CH3O adsorbed on the (211) face of iridium with an existing adlayer of 1.6 acac/nm², 1.82 nm² cell, acac: acetylacetonate by optB88-vdW//rev-vdW-DF2 (remark: the same calculation in rev-vdW-DF2 missed its lab check on clean surfaces; the layer has a lower arrangement that the search missed; the search may have missed a lower arrangement of the layer; the clean surface's cell may differ in width) -> coverage-induced change in adsorption energy from the clean surface (positive if weaker) 0.06 eV
adsorbed BH3 on Me-amd-precovered (3.1 nm⁻²) Ru(0001), 1.59 nm² cell, Me-amd: N,N'-dimethylacetamidinate by r²SCAN+rVV10//rev-vdW-DF2 (remark: the same calculation in rev-vdW-DF2 missed its lab check on clean surfaces; the clean surface's cell may differ in width) -> coverage-induced change in adsorption energy from the clean surface (positive if weaker) 0.44 eV